First-principles data

* migration of silicon in the plane of the coincidence interface between Al(111) and the Ti-terminated (111) face of TiN, domain-matched at 13:12 surface unit cells, 16.1° twist, TiN carrying strains of -1.7% and -1.7%: RPBE (remark: the same calculation in r2SCAN missed its lab check; an idealized interface) Em of the Si–vacancy complex on Al sites, ∥ [-101] 0.81 eV, Em of the Si–vacancy complex on Al sites, ∥ [1-21] 0.81 eV